Simulation summary

rutile WO2 (space group P42/mnm) (+1.2% biaxial strain in the (001) plane) was studied in PBE (remark: doubtful), where its density of states N(E) averaged over approximately EF ± 0.2 eV equals 0.239 states/eV per atom.

Within PBE+U, LaV2F11 (space group I4/mcm, tetragonal) is found to have a largest local magnetic moment (spin contribution) of 0.990 μ_B.

Ba2ZrTiO6 (space group P4/mmm, tetragonal) was studied in r2SCANh, where its calculated minimum vertical band gap equals 3.169 eV.

Within LDA, Cu3Se2Te (space group P3m1, trigonal) (+3% biaxial strain in the (0001) plane, other dimensions held) is found to have a calculated E_gap of 0.00 eV.